Simulation summary

compound  case  functional  remark  maximum F recoil energy in the slab [eV]
rearranged form of amorphous SiO2 with F  one impact of a neutral 25 eV H atom, incident along the normal, aimed at a point 0.1 Å from the highest Si atom, on a line that passes 0.89 Å from F 0.8 Å above the top and 0.10 Å from Si 0.4 Å below the top, slab at 0 K  r2SCAN molecular dynamics  one trajectory, not a mean; a learned potential made the glass  0.62
surface-fluorinated monoclinic HfO2(-111) (F areal density 18.3 nm⁻²)  one impact of a neutral 50 eV Ar atom, incident along the normal, aimed at a point 0.1 Å from the middle of the widest gap between the top atoms, on a line that passes 1.73 Å from F 1.0 Å above the top and 1.85 Å from F 0.3 Å above the top, slab at 0 K  r2SCAN molecular dynamics  one trajectory, not a mean  8.35